Simulation summary

cubic InLiRbCsCl₆ in F4̄3m, #216 | PET-MAD-S 1.6 (machine-learned potential) | polycrystalline shear modulus in the Voigt-Reuss-Hill approximation 14.53 GPa | Hill Young's modulus EH 36.45 GPa | elastic constant C11 39.46 GPa | elastic constant C12 17.29 GPa | elastic constant C44 17.42 GPa
orthorhombic cesium lead tin bromide CsPbSnBr₅ in Fmmm, #69 | MACE-MPA-0 (machine-learned potential) | polycrystalline shear modulus in the Voigt-Reuss-Hill approximation 6.13 GPa | Hill Young's modulus EH 15.34 GPa | Poisson's ratio (Voigt–Reuss–Hill average) 0.251 | longitudinal wave velocity of the polycrystalline aggregate 1.969 km/s | S-wave velocity of the polycrystalline material 1.136 km/s | Debye temperature from elastic constants 112.2 K